Crystal	Theory	Hirshfeld charge on the Al in the first product [e]	C-H distance (new bond in the second product) [Å]	C-H Mayer bond order (new bond in the second product)	Hirshfeld charge on the C in the second product [e]
vapour-phase abstraction Al(CH3CH(CH3)O)(CH3)2 + CF3 → Al(CH3C(CH3)O)(CH3)2 + CHF3	ωB97X-D3(BJ)	0.62	1.10	0.99	0.21